| Compound | System | Functional | Remark | Result |
|---|---|---|---|---|
| the aqueous cleavage of the Ge-O bond of Ge(OH)F2-OGe(OH)3 (a cluster model of GeO2) by HF2⁻ | 3 further explicit waters, etchant at 1 mol/L, associative path | ωB97M-V/C-PCM//B3LYP-D4 | this method missed its lab check | Gibbs energy of the first intermediate relative to the separated reactants (adduct, 25 °C) -17.7 kJ/mol; Gibbs energy of the second transition state relative to the separated reactants (Ge-F forms and H transfer, 25 °C) -10.0 kJ/mol; Gibbs energy of the second intermediate relative to the separated reactants (adduct, 25 °C) -43.2 kJ/mol; Gibbs energy of the third transition state relative to the separated reactants (Ge-O breaks, 25 °C) -25.2 kJ/mol; Gibbs energy of the third intermediate relative to the separated reactants (adduct, 25 °C) -47.3 kJ/mol |
| reaction of F⁻ with SiF3-CH2F in water that breaks the Si-C bond (cluster model of an as-made or post-plasma low-k film) | associative pathway, 3 additional explicit waters, etchant concentration 1 mol/L | ωB97M-V/SMD//B3LYP-D4 | this method missed its lab check | Gibbs energy of the first intermediate relative to the separated reactants (adduct, 25 °C) -36.0 kJ/mol; Gibbs energy of the second transition state relative to the separated reactants (Si-O forms, 25 °C) -18.0 kJ/mol; Gibbs energy of the second intermediate relative to the separated reactants (adduct, 25 °C) -25.1 kJ/mol; Gibbs energy of the third transition state relative to the separated reactants (Si-C breaks and H transfer, 25 °C) 83.6 kJ/mol; Gibbs energy of the product complex relative to the separated reactants (25 °C) -141.2 kJ/mol |
| Si–N bond cleavage by F⁻ in the silicon nitride cluster model SiF3-N(SiH3)2 in aqueous solution | associative pathway, 2 additional explicit waters, etchant concentration 1 mol/L | r2SCAN-D4/SMD//B3LYP-D4 | this method missed its lab check | Gibbs energy of the first intermediate relative to the separated reactants (adduct, 25 °C) -47.3 kJ/mol; Gibbs energy of the second transition state relative to the separated reactants (Si-O forms, 25 °C) -23.8 kJ/mol; Gibbs energy of the second intermediate relative to the separated reactants (adduct, 25 °C) -29.3 kJ/mol; Gibbs energy of the third transition state relative to the separated reactants (2 H transfers, 25 °C) -7.6 kJ/mol; Gibbs energy of the third intermediate relative to the separated reactants (adduct, 25 °C) -49.0 kJ/mol; Gibbs energy of the fourth transition state relative to the separated reactants (Si-N breaks, 25 °C) -48.3 kJ/mol |
| reaction SiF3-OSiH3 + HF + H3PO4 (aq, Si-O cleavage, SiO2 cluster model) | associative mechanism, 3 additional explicit waters, preformed etchant complex at 1 mol/L | PBE0-D3(BJ)/SMD//B3LYP-D4 | this method missed its lab check | Gibbs energy of the first intermediate relative to the separated reactants (adduct, 25 °C) -0.6 kJ/mol |
| the aqueous cleavage of the Si-O bond of Si(OH)3-OAl(OH)3⁻ (a cluster model of a silicate of Al) by F⁻ | 3 further explicit waters, etchant at 1 mol/L, associative path | PBE0-D3(BJ)/SMD//B3LYP-D4 | this method missed its lab check; continuum solvation is poor at so high a charge; includes the metal's uptake of water; the metal may hold too few waters; forms with a further bridge, which can be much lower, were left out | Gibbs energy of the first intermediate relative to the separated reactants (adduct, 25 °C) 62.8 kJ/mol; Gibbs energy of the second transition state relative to the separated reactants (H transfer, 25 °C) 88.1 kJ/mol; Gibbs energy of the second intermediate relative to the separated reactants (adduct, 25 °C) 76.9 kJ/mol; Gibbs energy of the third transition state relative to the separated reactants (Si-O breaks, 25 °C) 97.7 kJ/mol |
| the aqueous cleavage of the Hf-O bond of HfF3-OSi(OH)3 (a cluster model of a silicate of Hf) by H2O2 (keeping its O-O bond) | 3 further explicit waters, etchant at 1 mol/L, a path on which the metal first binds the new group | r2SCAN-D4/SMD//B3LYP-D4 | this method missed its lab check; includes the metal's uptake of water; the metal may hold too few waters; forms with a further bridge, which can be much lower, were left out | Gibbs energy of the first intermediate relative to the separated reactants (with the bond whole and a new group other than water on the metal, 25 °C) -67.4 kJ/mol; Gibbs energy of the second transition state relative to the separated reactants (2 H transfers, 25 °C) -57.5 kJ/mol; Gibbs energy of the third transition state relative to the separated reactants (Hf-O breaks, 25 °C) -49.5 kJ/mol |
| SiF3-Si(SiH3)(GeH3)2/F⁻ etch reaction (SiGe cluster model, Si-Si bond breaking, aqueous) | associative pathway, 3 additional explicit waters, etchant concentration 1 mol/L | ωB97M-V/C-PCM//B3LYP-D4 | this method missed its lab check | Gibbs energy of the first intermediate relative to the separated reactants (adduct, 25 °C) -28.5 kJ/mol; Gibbs energy of the second transition state relative to the separated reactants (Si-O forms, 25 °C) -16.0 kJ/mol; Gibbs energy of the second intermediate relative to the separated reactants (adduct, 25 °C) -18.6 kJ/mol; Gibbs energy of the third transition state relative to the separated reactants (Si-Si breaks and H transfer, 25 °C) 11.8 kJ/mol; Gibbs energy of the third intermediate relative to the separated reactants (with the bond broken and a new group on the center, 25 °C) -2.5 kJ/mol; Gibbs energy of the product complex relative to the separated reactants (25 °C) -121.0 kJ/mol |
| Ge-O bond scission by aqueous HF2⁻ in GeF3-OSi(OH)3 (a model cluster for Ge silicate) | associative pathway, 3 additional explicit waters, etchant concentration 1 mol/L | ωB97M-V/C-PCM//B3LYP-D4 | this method missed its lab check | Gibbs energy of the first intermediate relative to the separated reactants (adduct, 25 °C) -65.4 kJ/mol; Gibbs energy of the second transition state relative to the separated reactants (Ge-O forms, 25 °C) -53.0 kJ/mol; Gibbs energy of the second intermediate relative to the separated reactants (adduct, 25 °C) -84.6 kJ/mol; Gibbs energy of the third transition state relative to the separated reactants (3 H transfers, 25 °C) -67.8 kJ/mol; Gibbs energy of the third intermediate relative to the separated reactants (adduct, 25 °C) -75.3 kJ/mol; Gibbs energy of the fourth transition state relative to the separated reactants (Ge-O breaks, 25 °C) -50.4 kJ/mol |